When monoclinic copper tantalum oxide (CuTaO<sub>3</sub>) (C2/m) is calculated with r2SCAN+U, the net magnetic moment is 0.00 μB per atom.
We ran DFT-r2SCAN on hexagonal intermetallic Zr<sub>6</sub>FeSn<sub>2</sub> (P-62m) and found that its net magnetic moment is 0.00 μB per atom.
When rhombohedral barium oxide (Ba<sub>4</sub>O<sub>3</sub>) (R-3m) is calculated with vdW-DF3-opt2, the net magnetic moment is 0.00 μB per atom.
We ran r2SCAN+rVV10 on rhombohedral magnesium indium tantalum oxide (Mg<sub>2</sub>InTaO<sub>6</sub>) (R3) and found that its net magnetic moment is 0.00 μB per atom.
We ran vdW-DF-cx on rhombohedral AsCdInS (R3m) and found that its net magnetic moment is 0.00 μB per atom.
When trigonal scandium indium oxide (Sc<sub>4</sub>In<sub>2</sub>O<sub>9</sub>) (P-3c1) is calculated with PBE0, the net magnetic moment is 0.00 μB per atom.
We ran DFT-r2SCAN on Co8GaGe7 (R3) and found that its net magnetic moment is 0.00 μB per atom.
When Ba2GdO4 (I4/mmm) is calculated with DFT-r2SCAN, the net magnetic moment is 0.86 μB per atom.